Formula, Space group, Theory, Direct-transition absorption onset at α = 1 × 10⁴ cm⁻¹ [eV], Theoretical offset of the absorption onset above the band gap [eV], Direct-transition absorption onset at α = 10 × 10⁴ cm⁻¹ [eV], Direct absorption coefficient at 589 nm [per μm], Photovoltaic efficiency limit of a 0.5 μm film from direct optical transitions [%]
triclinic BaLaNiNbO6, P1, r2SCAN+U shifted to the HSE06 gap, 4.79, 0.11, 4.94, 0.00, 0.0
C11H11N3O, P21, r2SCAN+rVV10 shifted to the HSE06 gap, 3.10, 0.01, 3.14, 0.00, 2.2
trigonal CsVMoO6, P3, r2SCAN shifted to the HSE06 gap, 4.37, 0.11, 4.50, 0.00, 0.0
monoclinic Na3FeO3, P2_1/c, r2SCAN+U shifted to the HSE06 gap, 3.90, 0.12, 4.44, 0.00, 0.1
trigonal K2BaMnV2O8, P-3m1, r2SCAN+U shifted to the HSE06 gap, 4.26, 0.20, 4.35, 0.00, 0.0
monoclinic SbPO4, P2_1/m, r2SCAN+rVV10 shifted to the HSE06 gap, 5.83, 0.36, 5.94, 0.00, 0.0
rhombohedral Na6TeO6, R-3, r2SCAN shifted to the HSE06 gap, 4.23, 0.54, 4.76, 0.00, 0.0
monoclinic Na2CaMgF6, P2_1/c, r2SCAN shifted to the HSE06 gap, 9.11, 0.04, 9.56, 0.00, 0.0
Li2CdGeO4, Pmn21, r2SCAN shifted to the HSE06 gap, 4.35, 0.17, 4.87, 0.00, 0.0
trigonal Cs2LiGaF6, P-3m1, r2SCAN shifted to the HSE06 gap, 9.03, 0.22, 9.58, 0.00, 0.0
monoclinic Pb4Zn2Si3O11(SO4), P2_1, r2SCAN shifted to the HSE06 gap, 5.05, 0.27, 5.37, 0.00, 0.0
rhombohedral CoSn(BO3)2, R-3, r2SCAN+U shifted to the HSE06 gap, 4.96, 0.49, 5.85, 0.00, 0.0
ZnGaF5, Immm, r2SCAN shifted to the HSE06 gap, 7.71, 1.15, 8.27, 0.00, 0.0
Li2Sr8B20O36(B2O5)(OH)2, P-1, r2SCAN shifted to the HSE06 gap, 7.17, 1.07, 8.39, 0.00, 0.0
low-temperature libethenite (Cu2(PO4)(OH)), -, r2SCAN shifted to the HSE06 gap, 3.88, 0.05, 3.96, 0.00, 0.1
tetragonal Fr3Hg2Cl2F5, I4/mmm, r2SCAN+rVV10 shifted to the HSE06 gap, 4.12, 1.18, 4.67, 0.00, 0.1